(10-1)-oriented double perovskite Sr$_{2}$CaWO$_{6}$ surface (space group No. 14), top layer O, then O
functional: r2SCAN
surface energy γ: 1.24 J m-2

(101)-oriented tetragonal BaSe$_{3}$ surface (space group No. 113), top layer Se, then Ba, Se and Se
functional: r²SCAN+rVV10
surface energy γ: 0.49 J m-2

(010)-oriented monoclinic Ba$_{2}$GeSe$_{2}$S$_{2}$ surface (space group No. 11), top layer Se, then Ba$_{2}$GeS$_{2}$
functional: r²SCAN+rVV10
surface energy γ: 0.43 J m-2

(001)-oriented triclinic CuSb$_{2}$F$_{12}$ surface (space group No. 2), top layer F, then F and SbF
functional: r²SCAN+rVV10
surface energy γ: 0.15 J m-2